Calculated properties

amorphous InGaZnO4, O atom (bonded to 2 In and 1 Zn; 3.03 Å from the defect) at interstitial H (charge -1; as H on metal; nearest metals Zn at 1.7 Å, Zn at 1.7 Å, In at 2.6 Å, Ga at 3.3 Å and Zn at 3.3 Å) / r2SCAN (remark: such values missed their lab check; a learned potential made the glass; usually not the lowest form at this charge) / ¹⁷O quadrupolar coupling constant C_Q: 5.29 MHz / ηQ: 0.40